{"compound": "intermetallic Ti₃Ru", "space_group": "Immm", "system": "+2% (001) biaxial strain, out-of-plane dimension fixed", "method": "GGA-PBEsol", "DOS within ~0.2 eV of E_F [states/eV per atom]": 1.132, "mean magnitude of the group velocity on the Fermi surface [10⁵ m/s]": 2.605, "strain energy per atom [meV per atom]": 13.50, "half-trace of the in-plane stress tensor (compression negative) [GPa]": 6.742}
{"compound": "intermetallic CoNiCuSn₂", "space_group": "P3m1", "system": "+2% (112̄0) biaxial strain", "method": "r²SCAN-L", "DOS within ~0.2 eV of E_F [states/eV per atom]": 0.603, "strain energy per atom [meV per atom]": 7.824, "half-trace of the in-plane stress tensor (compression negative) [GPa]": 3.789}
{"compound": "intermetallic TiIrAg₂", "space_group": "P4/mmm", "method": "SCAN", "DOS within ~0.2 eV of E_F [states/eV per atom]": 0.648, "mean magnitude of the group velocity on the Fermi surface [10⁵ m/s]": 3.245, "electron spin polarization in an energy window around E_F [%]": 44.04, "maximum local spin moment [μ_B]": 0.608}
{"compound": "intermetallic MgZrIrCo", "space_group": "F4̄3m", "system": "+3% (110) biaxial strain, out-of-plane dimension fixed", "method": "HSE12", "DOS within ~0.2 eV of E_F [states/eV per atom]": 0.059, "strain energy per atom [meV per atom]": 33.67, "half-trace of the in-plane stress tensor (compression negative) [GPa]": 10.91}